Calculated properties

Task: estimate the PBE result for ordered MoS1.25Se0.25Te0.5 (No. 8).
Answer: CBM effective mass 0.68 m₀

Q: What does r²SCAN give for AlF3 (Pm-3m)?
A: The CBM effective mass is 0.57 m₀.